orthorhombic ordered La₂Se₁.₅S₁.₅ (No. 26) by MACE-MPA-0+D3(BJ) (machine-learned potential) -> cell volume per atom 25.8 Å³/atom
monoclinic Cs₂NaLi₃F₆ (cesium sodium lithium fluoride) (No. 5) by HSE06 hybrid DFT (remark: doubtful) -> orientationally averaged effective hole mass (harmonic average) 1.627 m_0
MgAg2TiS4 (I-4) by DFT (PBEsol) (remark: doubtful) -> CBM effective mass 1.08 m_0
Sc3AlO (Pm-3m) by MACE-MPA-0 (machine-learned potential) -> cell volume per atom 17.0 Å³/atom
rhombohedral NbZrSnSe₆ (niobium zirconium tin selenide) (No. 146) by r²SCAN+rVV10 -> E_form -0.93 eV per atom
orthorhombic ScAlSi (scandium aluminum silicide) (No. 63) by DFT (PBEsol) (remark: without LO-TO splitting) -> top zone-centre optical mode 397 1/cm
monoclinic Ca₃PF₃ (No. 11) by r²SCAN+D3(BJ)-ATM (remark: without LO-TO splitting) -> top zone-centre optical mode 494 1/cm
CaPtLi2 (P4/mmm) by MACE-MPA-0 (machine-learned potential) -> K_0 38 GPa
hexagonal ZrNbAlC (zirconium niobium aluminum carbide) (No. 187) by DFT-LDA -> density of states within about 0.2 eV of the Fermi energy 0.376 states/eV per atom
tetragonal MgBeSi₂As₄ (No. 82) by DFT (PBEsol) (remark: doubtful) -> average electronic part of the relative permittivity 11.05, directionally averaged long-wavelength refractive index 3.325
rhombohedral ZrS₂ (zirconium sulfide) (No. 166), -3% equibiaxial strain in (0001) by r²SCAN+D3(BJ) -> cell volume per atom 22.2 Å³/atom
CaB2HfO6 (R-3c), -2.4% biaxial strain in the (0001) plane by SevenNet-0 (machine-learned potential) -> energy relative to the unstrained structure 9.637 meV atom⁻¹, ⟨σ_∥⟩ (tension positive) -5.606 GPa